Computed values

Formula & System & Theory & Remark & Result \\
\hline
Ru(0001)-p(2×2)-O (θ = 1/4, hcp sites) & surface Ru atom (bonded to O and 9 Ru, and to O of the adsorbate; 1.1 Å below the adsorbate-free surface's top heavy atom; one of 2 alike) beside intact adsorbed MoO2Cl2, coverage = 0.99/nm2 & PBEsol ΔSCF on r²SCAN+rVV10 geometries & its lab check passed, but had no case like this; at best metastable, as a reacted form is lower & binding energy E$_{b}$ of the ruthenium 3d5/2 level with respect to the Fermi energy after calibration to one experimental line 280.15 eV; Ru 3d5/2 relative binding energy (substrate line set to zero) 0.15 eV \\
bare RuAl(110) & surface Ru atom (bonded to 6 Al and 4 Ru, and to C of the adsorbate; 0.1 Å above the adsorbate-free surface's top heavy atom; one of 2 alike) beside intact adsorbed thiophene, coverage 1.00 per nm² & RPBE ΔSCF on r²SCAN+rVV10 geometries & its lab check passed, but had no case like this; its calibration, in a metal, may not carry over; at best metastable, as a reacted form is lower & binding energy E$_{b}$ of the ruthenium 3d5/2 level with respect to the Fermi energy after calibration to one experimental line 278.85 eV \\